Calculated properties

1. RbYMnWO₆ [P2₁]: r²SCAN+U field gradient Vzz (Rb) -4.00 ×10²¹ V/m², field gradient's asymmetry (Rb) 0.68, quadrupole coupling size (Rb) 12.9 MHz, highest NQR line (Rb) 6.93 MHz, field gradient Vzz (Y) 5.45 ×10²¹ V/m², field gradient's asymmetry (Y) 0.90